Calculations on the decomposition of surface-bound C2H2 to 2 surface-bound CH fragments on the Ir(111) facet with r2SCAN+rVV10//rev-vdW-DF2 (remark: the same calculation in rev-vdW-DF2 missed its lab check) yield an activation energy (Ea) relative to the adsorbed reactant state of 0.61 eV and an ETS relative to the gas-phase reactant of -2.77 eV.